[r2SCAN] SrAu2Sn2 (P21/m): ⟨dNN⟩ (Sr site, 18-fold coordination) = 3.716 angstrom
[r2SCAN] SrNi3ZnAl (P2/m): ⟨dNN⟩ (Sr site, 18-fold coordination) = 3.202 angstrom